Formula & Symmetry & System & Functional & Calculated lowest direct bandgap [eV] \\
\hline
AuGaSe$_2$ & P4$_2$/m, No. 84 & (110) biaxial strain, ε = +1% & DFT (PBEsol) & 2.568 \\